scalar-relativistic r2SCAN predicts that the Na–Tl pair (neutral atoms, isolated) (zero of energy at infinitely separated atoms, lowest electronic state obtained) (remark: not checked against measurements) has an interaction energy at a separation of 0.6 Å of 757.0 eV, an interaction energy at a separation of 0.7 Å of 448.9 eV and an interaction energy at a separation of 0.8 Å of 280.4 eV.
scalar-relativistic Hartree-Fock gives the K–Re pair (neutral atoms, isolated) (zero of energy at infinitely separated atoms, lowest electronic state obtained) (remark: not checked against measurements) an interaction energy at a separation of 0.3 Å of 8186.8 eV, an interaction energy at a separation of 0.35 Å of 5475.6 eV, an interaction energy at a separation of 0.4 Å of 3772.7 eV, an interaction energy at a separation of 0.45 Å of 2648.6 eV, an interaction energy at a separation of 0.5 Å of 1904.0 eV and an interaction energy at a separation of 0.6 Å of 1056.5 eV.
scalar-relativistic CCSD(T) predicts that the Na–Bi pair (neutral atoms, isolated) (zero of energy at infinitely separated atoms, lowest electronic state obtained) (remark: not checked against measurements; lacks spin-orbit coupling, which matters here) has an interaction energy at a separation of 1.5 Å of 16.66 eV, an interaction energy at a separation of 1.6 Å of 11.82 eV, an interaction energy at a separation of 1.8 Å of 5.996 eV, an interaction energy at a separation of 2 Å of 2.855 eV, an interaction energy at a separation of 2.2 Å of 0.877 eV and an interaction energy at a separation of 2.4 Å of -0.206 eV.
scalar-relativistic CCSD(T) gives the In–La pair (neutral atoms, isolated) (zero of energy at infinitely separated atoms, lowest electronic state obtained) (remark: not checked against measurements) an interaction energy at a separation of 1 Å of 301.0 eV, an interaction energy at a separation of 1.1 Å of 195.5 eV, an interaction energy at a separation of 1.2 Å of 130.8 eV, an interaction energy at a separation of 1.3 Å of 89.82 eV, an interaction energy at a separation of 1.4 Å of 62.60 eV and an interaction energy at a separation of 1.5 Å of 43.83 eV.
scalar-relativistic r2SCAN gives an isolated pair of neutral Rh and Tl atoms (lowest electronic state found, relative to the separate atoms) (remark: not checked against measurements; lacks spin-orbit coupling, which matters here) an interaction energy at a separation of 1.8 Å of 7.102 eV, an interaction energy at a separation of 2 Å of 1.260 eV, an interaction energy at a separation of 2.2 Å of -1.168 eV and an interaction energy at a separation of 2.4 Å of -2.061 eV.
scalar-relativistic PBE0 gives the P–Co pair (neutral atoms, isolated) (zero of energy at infinitely separated atoms, lowest electronic state obtained) (remark: not checked against measurements) an interaction energy at a separation of 0.5 Å of 794.5 eV, an interaction energy at a separation of 0.6 Å of 459.0 eV, an interaction energy at a separation of 0.7 Å of 269.3 eV, an interaction energy at a separation of 0.8 Å of 153.2 eV, an interaction energy at a separation of 0.9 Å of 88.46 eV and an interaction energy at a separation of 1 Å of 52.89 eV.
scalar-relativistic ωB97M-V gives the Ca–Lu pair (neutral atoms, isolated) (zero of energy at infinitely separated atoms, lowest electronic state obtained) (remark: not checked against measurements) an interaction energy at a separation of 0.3 Å of 8147.6 eV, an interaction energy at a separation of 0.35 Å of 5424.8 eV, an interaction energy at a separation of 0.4 Å of 3727.1 eV, an interaction energy at a separation of 0.45 Å of 2598.9 eV, an interaction energy at a separation of 0.5 Å of 1850.4 eV and an interaction energy at a separation of 0.6 Å of 1009.2 eV.
scalar-relativistic LDA gives an isolated pair of neutral Co and Ni atoms (lowest electronic state found, relative to the separate atoms) (remark: not checked against measurements) an interaction energy at a separation of 0.6 Å of 601.3 eV, an interaction energy at a separation of 0.7 Å of 333.5 eV, an interaction energy at a separation of 0.8 Å of 194.4 eV, an interaction energy at a separation of 0.9 Å of 115.1 eV, an interaction energy at a separation of 1 Å of 66.66 eV and an interaction energy at a separation of 1.1 Å of 37.55 eV.
scalar-relativistic LDA predicts that the Fe–As pair (neutral atoms, isolated) (zero of energy at infinitely separated atoms, lowest electronic state obtained) (remark: not checked against measurements) has an interaction energy at a separation of 0.6 Å of 748.2 eV, an interaction energy at a separation of 0.7 Å of 443.8 eV, an interaction energy at a separation of 0.8 Å of 266.8 eV, an interaction energy at a separation of 0.9 Å of 160.4 eV, an interaction energy at a separation of 1 Å of 96.23 eV and an interaction energy at a separation of 1.1 Å of 57.55 eV.
scalar-relativistic ωB97M-V gives the Ne–Ru pair (neutral atoms, isolated) (zero of energy at infinitely separated atoms, lowest electronic state obtained) (remark: not checked against measurements) an interaction energy at a separation of 1.8 Å of 2.399 eV, an interaction energy at a separation of 2 Å of 1.189 eV, an interaction energy at a separation of 2.2 Å of 0.571 eV, an interaction energy at a separation of 2.4 Å of 0.289 eV, an interaction energy at a separation of 2.6 Å of 0.153 eV and an interaction energy at a separation of 2.8 Å of 0.083 eV.
scalar-relativistic Hartree-Fock gives the Si–Se pair (neutral atoms, isolated) (zero of energy at infinitely separated atoms, lowest electronic state obtained) (remark: not checked against measurements) an interaction energy at a separation of 0.5 Å of 974.5 eV, an interaction energy at a separation of 0.6 Å of 555.1 eV, an interaction energy at a separation of 0.7 Å of 320.2 eV, an interaction energy at a separation of 0.8 Å of 195.8 eV, an interaction energy at a separation of 0.9 Å of 126.3 eV and an interaction energy at a separation of 1 Å of 84.13 eV.
scalar-relativistic LDA gives the As–Cs pair (neutral atoms, isolated) (zero of energy at infinitely separated atoms, lowest electronic state obtained) (remark: not checked against measurements) an interaction energy at a separation of 2.2 Å of 0.455 eV, an interaction energy at a separation of 2.4 Å of -0.453 eV, an interaction energy at a separation of 2.6 Å of -1.009 eV and an interaction energy at a separation of 2.8 Å of -1.405 eV.